First-principles data

the In$_{0.125}$Al$_{0.875}$P$_{0.4375}$Sb$_{0.5625}$/Zn$_{0.8125}$Mg$_{0.1875}$S$_{0.3125}$Se$_{0.0625}$Te$_{0.625}$ heterojunction, (110) orientation, at the in-plane lattice constant of InP was studied in HSE06+SOC (remark: this method failed a lab check: barrier for electrons), where its conduction band offset of Zn$_{0.8125}$Mg$_{0.1875}$S$_{0.3125}$Se$_{0.0625}$Te$_{0.625}$ with respect to In$_{0.125}$Al$_{0.875}$P$_{0.4375}$Sb$_{0.5625}$ equals 0.022 eV.
Y4RhIr3 in P4/mmm was studied in r²SCAN, where its bulk modulus B equals 132 GPa.
Substitutional Si in diamond (carbon) (in the growth that favours it most) was studied in r2SCAN with HSE06 band edges, where its E$_{f}$(q = 0, E$_{F}$ = E$_{VBM}$) equals 5.03 eV.
Within r2SCAN+rVV10, ZrSnSe$_{2}$ in R$\bar{3}$m is found to have a luminous transmittance of a 10 nm thick film of 36 %.
Within r2SCAN+rVV10, Cs$_{9}$InO$_{4}$ in I4/mcm is found to have an electric field gradient (EFG) V$_{zz}$ at indium nuclei of -2.41 ×10²¹ V/m², a quadrupole asymmetry parameter for indium of 0.00, an abs(C$_{Q}$) for In of 45.1 MHz, a max. NQR freq. (In) of 7.51 MHz, an electric field gradient (EFG) V$_{zz}$ at oxygen nuclei of 5.89 ×10²¹ V/m² and a quadrupole asymmetry parameter for oxygen of 0.11.
Within r2SCAN+rVV10 shifted to the HSE06 gap, C$_{28}$H$_{22}$Cl$_{4}$O$_{4}$ in P$\bar{1}$ is found to have an optical absorption coefficient for vertical transitions at a wavelength of 589 nm of 26 per μm.
Ta$_{3}$Mn$_{4}$Ga in P4/mmm was studied in r2SCAN+SOC, where its MAE per unit volume equals -4.53 MJ/m³ and its MCA energy equals -1.6 meV per magnetic atom.
A disordered solid solution of (Ni$_{x}$Mg$_{1-x}$)$_{2}$V$_{2}$O$_{7}$ (x = 0.75) in P2$_{1}$/c was studied in r2SCAN+U, where its alloy mixing energy E$_{mix}$ equals 0.1 meV/atom, its interaction parameter of mixing Ω$_{mix}$ equals 0.003 eV per shared site and its net spin magnetic moment per atom equals 0.00 μB/atom.
A Cl dopant on an O site in GaGeO$_{3}$ in P$\bar{3}$1m (in the growth that favours it most) was studied in r2SCAN with HSE06 band edges, where its E$_{f}$(q = +1, E$_{F}$ = E$_{VBM}$) equals -1.05 eV.
CrV$_{2}$O$_{6}$ in P$\bar{1}$ was studied in r2SCAN+U, where its convex hull distance ΔE$_{hull}$ equals 49 meV/atom and its theoretical density equals 3.68 g/cm³.
the hexagonal NiSb(0001)/hexagonal Si$_{3}$N$_{4}$(0001) interface was studied in r2SCAN+rVV10 (remark: this method failed a lab check: work of separation), where its work of interfacial separation equals 2.10 J m-2.
The 197Au Mössbauer resonance in Sr$_{4}$IrAu in P4/mmm was studied in r²SCAN, where its Mössbauer quadrupole splitting of gold equals -0.07 mm/s.